With ωB97X-D3(BJ), we obtain for the reactant complex of the gas-phase silylation Ir(acac)(CO)2 + Si2Cl6 → Ir(SiCl3)(CO)2 + SiCl3OC(CH3)(CHC(CH3)(O)) (singlet; acac: acetylacetonate) a r_Ir–O (bond cleaved in the reaction) of 2.04 Å, a MBO of the Ir–O bond that breaks in the reaction of 0.95, an internuclear distance R(Si-Si) of the bond that undergoes scission of 2.33 Å, a MBO(Si–Si), bond broken by the reaction of 0.90, an Ir-Si bond distance (bond that forms during the reaction) of 4.04 Å and a MBO(Ir–Si) for the bond formed during the reaction of 0.00.